According to r2SCAN+U, h-thulium manganite has a depth of the opposite-spin VBM below the overall VBM of 0.49 eV and an E_CBM(opposite spin) − E_CBM of 0.61 eV.

According to r²SCAN, CuGaSSe [Cc] has an abs(CQ) for Ga of 2.08 MHz, a highest zero-field quadrupole resonance frequency of the Ga nuclei of 1.06 MHz, a Vzz(Se) of -18.1 ×10²¹ V/m², an asymmetry parameter of the electric field gradient at Se of 0.67, a Vzz(S) of -7.04 ×10²¹ V/m² and an asymmetry parameter of the electric field gradient at S of 0.93.

According to r²SCAN, CsCl-type CdLa [Pm-3m] has a wavelength of the reflectance dip of 670 nm and a dip reflectance of 57 %.

According to HSE, La2CuTe4 [P21/m] has a calculated electronic band gap of 0.00 eV.

According to r²SCAN, GaNbO8Sr4 [P2_1/c] has an electron band mass of 1.80 mₑ.

According to r²SCAN, AlInPd2Ti2 [P-6m2] has a max. atomic-sphere spin moment ms of 0.55 Bohr magnetons.

According to r²SCAN, FeRuSnTi [F-43m] has a n(Ti 3d) per atom summed over filled states of 2.8, a DOS-weighted average of E − E_VBM over occupied Ti 3d states of -2.62 eV, a n(Fe 3d) per atom summed over filled states of 7.0, a DOS-weighted average of E − E_VBM over occupied Fe 3d states of -1.91 eV, a n(Ru 4d) per atom summed over filled states of 7.6 and a DOS-weighted average of E − E_VBM over occupied Ru 4d states of -2.99 eV.

According to r2SCAN+rVV10, Ag2HgSe3SiTe [Cm] has a m*h,b of 0.36 mₑ, a mh* (25° from a*) of 1.7 mₑ and a hole effective mass mh* at 25° from [001] of 2.3 mₑ.